Calculated properties

We ran rSCAN on TiMo in Cmmm, No. 65 and found that its DOS within ~0.2 eV of E_F is 1.126 states/eV per atom and its mean Fermi velocity ⟨v_F⟩ is 4.536 10⁵ m/s. We ran DFT (PBE) on Mg₂Ni₃Ga in R3̄m, No. 166 and found that its DOS within ~0.2 eV of E_F is 0.464 states/eV per atom. We ran DFT-LDA on Ba₂TiNbO₆ in P4/mmm, No. 123 (+2% biaxial strain in the (001) plane) and found that its DOS within ~0.2 eV of E_F is 0.223 states/eV per atom, its strain-induced change in total energy is 12.71 meV/atom and its average of the two in-plane principal stresses (tension taken as positive) is 7.538 GPa. When Ti₄C₃N in R3̄m, No. 166 (+1.5% biaxial strain in the (0001) plane) is calculated with DFT (PBE), the DOS within ~0.2 eV of E_F is 0.201 states/eV per atom, the strain-induced change in total energy is 7.822 meV/atom and the average of the two in-plane principal stresses (tension taken as positive) is 8.384 GPa. We ran DFT (PBEsol) on Ta3NbC4 in C2/m and found that its DOS within ~0.2 eV of E_F is 0.341 states/eV per atom. When Ni₄GeSn in P6̄m2, No. 187 (at 5 GPa) is calculated with r2SCAN meta-GGA, the DOS within ~0.2 eV of E_F is 0.572 states/eV per atom. We ran DFT (PBEsol) on InGaN₂ in P6̄m2, No. 187 and found that its DOS within ~0.2 eV of E_F is 0.008 states/eV per atom. We ran DFT (PBEsol) on NbRe₃ in P4/mmm, No. 123 and found that its DOS within ~0.2 eV of E_F is 0.892 states/eV per atom and its mean Fermi velocity ⟨v_F⟩ is 5.357 10⁵ m/s. We ran DFT-LDA on TaNbTe₄ in P6̄m2, No. 187 (-1% biaxial strain in the (0001) plane) and found that its DOS within ~0.2 eV of E_F is 0.992 states/eV per atom. We ran rev-vdW-DF2 on Pt₂InBi in Pmn2₁, No. 31 and found that its DOS within ~0.2 eV of E_F is 0.547 states/eV per atom. When IrCo₄ in I4/mmm, No. 139 is calculated with DFT (PBEsol), the DOS within ~0.2 eV of E_F is 1.345 states/eV per atom, the spin polarisation near the Fermi level is -29.27 %, the maximum atom-resolved spin moment is 1.642 Bohr magnetons, the Drude ħω_p (rms average over x, y and z) is 5.558 eV, the unscreened plasma energy in the basal plane is 5.981 eV and the ω_p ∥ c is 4.596 eV. We ran DFT (PBE) on a 2D sheet of LaZrBr₂ (+2.4% biaxial strain in its plane) and found that its DOS within ~0.2 eV of E_F is 1.202 states/eV per atom, its strain-induced change in total energy is 7.426 meV/atom and its average in-plane stress σ_2D (+ tensile, − compressive) is 1.557 N/m.